Formula & System & Functional & Remark & q for all E_F within the Si band gap [e] \\
\hline
an O vacancy near the interface of SiO2 on Si(001) & 0.2 Å into the Si from interface 2, at a site bonded to 2 Si & HSE06 & one site in one model; shallow levels aren't counted & 0.00 \\